DFT results

Crystal; System; Method; Remark; Thermodynamic charge transition level ε(+2/+1) relative to the valence band maximum of monolayer WSe2 [eV]
an O vacancy near the interface of amorphous HfO2 on monolayer WSe2; 4.2 Å into the amorphous HfO2 from interface 2, at a site bonded to 3 Hf; HISS; "one site in one model; one charge is only metastable; a nearby site is lower; a lower state of another sort isn't counted; a lower structure may be missing; the same calculation in HSE06 missed its lab check"; 2.25